Computed values

formula	space group	system	theory	result
Sc₂Al	No. 194	-	DFT (LDA)	formation enthalpy -0.39 eV/atom
Hf₃Zr₃CN	No. 143	superlattice with 1/1 periodicity	PET-OMAD-S (machine-learned potential)	formation enthalpy -0.77 eV/atom
MnFeAl₄	No. 123	-	PET-OMat-S (machine-learned potential)	incompressibility 139 GPa
Fe₂Co₂PtNi	No. 183	superlattice with 1/1 periodicity	DFT (LDA)	formation enthalpy 0.05 eV/atom
PdAgAuSe	C2/m	2 + 2 superlattice	PET-OMAD-S (machine-learned potential)	formation enthalpy -0.04 eV/atom
LaFI2	-	sheet, two layers, parallel, I over I	HSE06+D3	cell length a 4.285 Å; nearest-neighbor distance averaged over all atoms 2.898 Å; thickness between the outermost atoms 13.06 Å; vertical separation of the two layer centers 8.622 Å
A15 V3Au	Pm-3n	-	DFT-r2SCAN	DOS within ~0.4 eV of E_F 1.297 states/eV per atom
TiPtSi₂	No. 63	-	MS-PBEl	DOS within ~0.4 eV of E_F 0.323 states/eV per atom
NaCuMnTe2	P3m1	-	SevenNet-0 (machine-learned potential)	incompressibility 26 GPa
AgNiIn₂	No. 187	-	DFT-PBEsol	C33 168.6 GPa; C44 33.17 GPa; largest normal-mode wavenumber at the simulation cell's Brillouin-zone center 220.8 cm^-1; Voigt-Reuss-Hill Poisson ratio ν_VRH 0.400; polycrystalline P-wave velocity 3.562 km/s; transverse sound velocity v_t of the polycrystalline aggregate 1.454 km/s
NiSi₂	No. 225	-	DFT-r2SCAN	incompressibility 163 GPa
Ta₄ReWCr₂	No. 25	-	PBEsol+DMFT	largest long-lived d-shell local moment in the paramagnetic state 0.330 μB; maximum instantaneous local moment of a d shell 1.952 μB; quasiparticle mass renormalization 1.180